Computed values

compound	method	remark	dissociation energy at 0 K [eV]
the gas-phase dissociation Sc(SMe)3⁺ (rearranged) → Sc(SMe)2⁺ + SMe	ωB97M-V//ωB97X-D3(BJ)	not checked against measurements	1.69
gas-phase dissociation TeCl(OtBu)⁻ → TeCl⁻ + OtBu	ωB97M-V//ωB97X-D3(BJ)	not checked against measurements	1.90
gas-phase dissociation La(OEt)3⁺ → La(OEt)2 + OEt⁺ (rearranged)	ωB97M-V//ωB97X-D3(BJ)	not checked against measurements	2.84
gas-phase dissociation NbCl4(OtBu)⁺ → NbCl3(OtBu)⁺ + Cl	ωB97M-V//ωB97X-D3(BJ)	not checked against measurements; the ion is at best metastable	0.52